r2SCAN+rVV10+SOC run on MoZrSe3Te (space group #156) finished: density of states within about 0.2 eV of the Fermi energy = 0.341 states/eV per atom